Calculated properties

According to HSE, Ta2Pd5Ir5 (P2/m) (1 + 1 superlattice) has an E_f of -0.33 eV atom⁻¹.
At the GGA-PBEsol level, Mo₄Rh₂CoNi (Pmm2) ((1+1) SL) (remark: doubtful: the average over energy may be far from the value at the Fermi level itself, and can even change the other way) shows an average DOS within approximately ±0.4 eV of the Fermi level of 0.783 states/eV per atom.
At the HSE level, FeNi2W (P4/mmm) shows an average DOS within approximately ±0.4 eV of the Fermi level of 0.477 states/eV per atom.
At the r²SCAN level, Mo₃MnInSnC₂ (P3m1) ((1+1) SL) shows an average DOS within approximately ±0.4 eV of the Fermi level of 0.581 states/eV per atom, a DOS spin polarization near E_F of -20.94 % and a max. atomic spin moment m_s of 2.114 μ_B.